r2SCAN on r2SCAN+rVV10 geometries run on α-cristobalite SiO₂(101) surface with 4.9 single silanol groups per nm², C atom (bonded to H, N and 2 C; one of 4 alike) of intact adsorbed bis(N,N'-diisopropylacetamidinato)magnesium, θ = 0.61 nm⁻² (remark: at best metastable, as a reacted form is lower) finished: Bader atomic charge q(C) in the electronic ground state = 0.47 e, Bader charge of C with the core hole (hole charge included) = -0.69 e, Bader electrons gained by the adsorbate upon core-hole creation (overestimates the charge transfer) = 0.07, max–min spread in initial-state C 1s chemical shifts among like atoms = 0.15 eV